{"formula": "barium difluoride", "case": "neutral point defect V_F, fluorite-type, net charge 0, unpaired electrons: 1", "xc": "CCSD(T) embedded in RPA+", "remark": "not checked against measurements", "formation energy referenced to half an isolated F₂ molecule [eV]": 6.89}
{"formula": "tin(IV) oxide", "case": "neutral point defect V_O, rutile, net charge 0", "xc": "hybrid DFT (HSE06)", "remark": "this method missed its lab check", "formation energy referenced to half an isolated O₂ molecule [eV]": 4.37}
{"formula": "ThO2", "case": "Frenkel pair of O, fluorite-type", "xc": "RPA+ on r2SCAN's orbitals", "remark": "not checked against measurements", "formation energy E_f with isolated, fully charged constituents [eV]": 5.03}
{"formula": "rubidium bromide", "case": "cation–anion Schottky pair, rock-salt", "xc": "RPA+ on r2SCAN's orbitals", "formation energy E_f with isolated, fully charged constituents [eV]": 2.31}